DFT results

1. InGaZnO4 (amorphous), O atom (bonded to 2 In, 1 Ga and 1 Zn; 3.70 Å from the defect) at interstitial H (charge -1; as H on metal; nearest metals Ga at 1.6 Å, Zn at 2.0 Å, Ga at 2.8 Å, In at 3.0 Å and Ga at 3.3 Å): r2SCAN (remark: not checked against measurements; a learned potential made the glass; usually not the lowest form at this charge; includes a lasting rearrangement of the glass; without the cell's charged background, about 0.2 eV higher per unit of positive charge; with the core hole its sign may differ) O 1s BE shift (initial state only) vs. mean O BE of the defect-free film 0.86 eV, initial-state chemical shift of the O 1s XPS binding energy from the same atom's defect-free value 0.25 eV
2. monoclinic (P21/c) ZrO2 with La on 12.5% of the cation sites and compensating vacancies on 3.12% of the O sites, with the dopants filling adjacent cation planes in turn, normal to the polar phase's a axis, relaxed lattice, Zr28La4O62 simulation cell: HSE06 on r2SCAN+rVV10 geometries (remark: not checked against measurements) computed energy band gap (counting any defect levels) 4.9 eV
3. α-quartz SiO2 [P3221], Ge on Si's site next to Ge on Si's site, charge -1, spin 1/2, about C1 symmetry, nucleus: O with 2 Ge at 1.72 to 1.92 Å, 1.92 Å from the atom with the most spin: HSE06 (remark: this charge is never the stable one) ¹⁷O principal hyperfine coupling constant (smallest in magnitude) -90.0 MHz, ¹⁷O principal hyperfine coupling constant (middle by magnitude) -90.9 MHz, largest-magnitude principal value of the ¹⁷O hyperfine tensor -219 MHz, core spin-polarisation contribution to A_iso(¹⁷O) 34.9 MHz
4. cubic tungsten mononitride (WN) [No. 221], manganese impurity atoms dissolved, Δμ_i ≤ 0 and vacancy E_f ≥ 0 as the only bounds on the rich limits, no limits from other compounds: RPBE on r2SCAN geometries (remark: not checked against measurements; this route is in doubt) activation energy for interstitial diffusion at equilibrium under W-rich conditions, referenced to the most stable site 5.41 eV, activation energy for interstitial diffusion at equilibrium under N-rich conditions, referenced to the most stable site 5.41 eV
5. gas-phase dissociative electron attachment e⁻ + Bi(NMe2)2 → Bi(NMe2)⁻ + NMe2: PBE0-D3(BJ)//ωB97X-D3(BJ) (remark: not checked against measurements) thermodynamic threshold energy at 0 K 0.33 eV
6. bare Mo(110) surface, reaction MoO2(acac)2 → C10H13MoO6* + H* (by C-H scission; MoO2(acac)2 = bis(acetylacetonato)dioxomolybdenum) at a full inhibitor layer of (dimethylamino)trimethylsilane (bound by SiMe3(NMe2) → SiC5H14N* + ½ H2; 2.0 per nm²), less one molecule per cell,, 1.54 nm² supercell, gas pressure 10 Pa: transition-state theory on optB88-vdW//r2SCAN+rVV10 (remark: not checked against measurements; its electronic state is in doubt; with estimated vibrations) log10(r_net / s⁻¹) per site at 150 °C, competing reactions neglected 4.2, log10(r_net / s⁻¹) per site at 250 °C, competing reactions neglected 4.1, log10(r_net / s⁻¹) per site at 350 °C, competing reactions neglected 4.1
7. Si(100) (2×1) reconstructed surface with every dimer atom capped by one H, reaction Ru(tmm)(CO)3 → Ru(tmm)(CO)2* + CO (Ru(tmm)(CO)3 = tricarbonyl(trimethylenemethane)ruthenium), A = 1.18 nm² per cell: ωB97M-V//r2SCAN+rVV10 (remark: r2SCAN+rVV10 missed its lab check on barriers) E_TS − E_IS, with the adsorbed state as initial state (IS) 1.62 eV, transition-state energy relative to the separated reactants 1.13 eV
8. Gd-doped polar orthorhombic Hf0.5Zr0.5O2 (Pca2₁) with Gd on 12.5% of cation sites and charge-compensating vacancies on 3.12% of O sites, (001) growth plane, 0% biaxial strain, disorder represented by a single quasi-random Hf14Zr14Gd4O62 supercell: r2SCAN (remark: not checked against measurements) direction-averaged clamped-strain static permittivity 24.6, out-of-plane static dielectric constant at fixed strain 27.8, mean optical dielectric constant 4.73, long-axis (a) static dielectric constant, strain-clamped 20.9, ε_b at fixed strain (static) 25.0, static dielectric constant along the polar c axis at fixed strain 27.8